Computed values

HSE06@PBE predicts that ordered ZnS0.5Te0.5 (P-4m2, no. 115) (+3.6% (001) biaxial strain) has a calculated direct band gap of 1.893 eV.

DFT (PBEsol) predicts that zinc blende magnesium selenide has a VRH shear modulus G of 14.97 GPa, a Hill-averaged Young's modulus of 40.67 GPa, an energy difference ΔE vs. the rock salt (B1) structure of 50.59 meV/atom, a Hill-averaged Poisson ratio of 0.358 and a vL (polycrystal) of 4.544 km s⁻¹.

DFT (PBEsol) gives rosiaite-type strontium metaantimonate a harmonic average of the effective mass of holes over crystal directions of 3.582 m0.

PET-OMAD-S (machine-learned potential) predicts that Sn3STe2 (P-3m1) has a formation energy from the elements of -0.34 eV atom⁻¹.

DFT (PBEsol) predicts that rock-salt LaAs (Fm-3m) (remark: doubtful) has a DOS within ~0.2 eV of EF of 0.111 states/eV per atom.

SevenNet-0 (machine-learned potential) predicts that Ni2CuSi (Fm-3m, no. 225) has a volume of 11.1 Å3/atom.

HSE06@PBE gives SnSi3C4 (P-43m) a calculated bandgap of 2.53 eV.

In experiments on RhTe2 (Pa-3), the band gap is 0 eV (pyrite type, a metal, no gap). HSE06 hybrid DFT predicts that pyrite-type rhodium ditelluride has a calculated bandgap of 0.00 eV.